formula, symmetry, experimental value, functional, result
Tc3Ni, P6_3/mmc, -, r2SCAN, crystal density 11.10 g/cc; energy relative to competing phases -62 meV/atom; atomization energy per atom 5.98 eV atom⁻¹; electronic DOS g(E_F) 0.51 per eV per atom
Hf3Pd3Al2, P6_3/mcm, -, r2SCAN, crystal density 10.83 g/cc; energy relative to competing phases 5 meV/atom; atomization energy per atom 5.56 eV atom⁻¹; electronic DOS g(E_F) 0.50 per eV per atom
CaAgBi, P6_3/mmc, -, r2SCAN, crystal density 7.23 g/cc; energy relative to competing phases 40 meV/atom; atomization energy per atom 3.02 eV atom⁻¹; electronic DOS g(E_F) 0.03 per eV per atom
LaIr2Ga2, P4/nmm, -, PBEsol, crystal density 11.87 g/cc; electronic DOS g(E_F) 0.43 per eV per atom
K4MnO4, P-1, -, r2SCAN+U, crystal density 2.80 g/cc; energy relative to competing phases -12 meV/atom
YU2O7, I4, -, r2SCAN, crystal density 9.12 g/cc; energy relative to competing phases 127 meV/atom; atomization energy per atom 6.94 eV atom⁻¹
BaMg5Sb4, P-3m1, -, r2SCAN+rVV10, crystal density 4.27 g/cc; energy relative to competing phases 12 meV/atom; atomization energy per atom 2.96 eV atom⁻¹
δ-YH2, Fm-3m, density 4.41 g/cm³, r2SCAN+rVV10, crystal density 4.32 g/cc; atomization energy per atom 3.83 eV atom⁻¹; electronic DOS g(E_F) 0.214 per eV per atom